Simulation summary

1. Hf2Pt2InSb(110) (I-42d), 8.9 Å film: PET-OMat-S+D3(BJ) (machine-learned potential) specific surface energy 2.02 J m-2
2. In2SbSe(110) (P4/mmm), 11.9 Å film: r2SCAN+D4+SOC (remark: doubtful: it includes the strain energy of another functional's geometry) specific surface energy 0.38 J m-2
3. Ga2Al2NP3(010) (Cm), 5.5 Å film: r2SCAN specific surface energy 0.96 J m-2
4. RhPt2Al3(110) (P4/mmm), 8.2 Å film: optB86b-vdW (remark: doubtful: it includes the strain energy of another functional's geometry) specific surface energy 1.59 J m-2
5. LaAg2SnGe(100) (I4mm), 4.4 Å film: r2SCAN specific surface energy 1.04 J m-2
6. MnP-type rhodium monoarsenide(100), 11.2 Å film: r2SCAN specific surface energy 1.61 J m-2
7. TiIrAl2(100) (I-4m2), 5.8 Å film: HSE06 (remark: doubtful: it includes the strain energy of another functional's geometry) specific surface energy 2.00 J m-2
8. zinc monoselenide (ZnSe) (Pmmn), (100) facet, 4.0 Å film: PET-OMat-S+D3(BJ) (machine-learned potential) specific surface energy 0.39 J m-2; vs measured: ZnSe (F-43m): surface energy = 0.6 J/m² ((110) face, fracture energy, fracture experiments)
9. CaFeNiSi2(100) (I-4m2), 9.7 Å film: PBEsol specific surface energy 1.89 J m-2
10. Rb2TiF5(010) (Immm), 12.6 Å film: MACE-MPA-0 (machine-learned potential) specific surface energy 0.41 J m-2
11. Ca3VN3(001) (Cmcm), 5.0 Å film: MACE-MPA-0 (machine-learned potential) specific surface energy 0.68 J m-2
12. Ba2AuP(11-20) (R3m), 4.6 Å film: LDA (remark: doubtful: it includes the strain energy of another functional's geometry) specific surface energy 0.60 J m-2
13. Y3ScC2Se2 (P3m1), (11-20) surface, 5.5 Å film: r2SCAN specific surface energy 1.53 J m-2
14. LaSeO3F(010) (P2_1/m), 11.1 Å film: vdW-DF3-opt2 (remark: doubtful: it includes the strain energy of another functional's geometry) specific surface energy 0.46 J m-2
15. sodium iodate (NaIO3) (Pnma), (100) facet, 12.8 Å film: SCAN+rVV10 (remark: doubtful: it includes the strain energy of another functional's geometry) specific surface energy 0.46 J m-2
16. ScAlGe(100) (C2/m), 16.4 Å film: r2SCAN specific surface energy 1.02 J m-2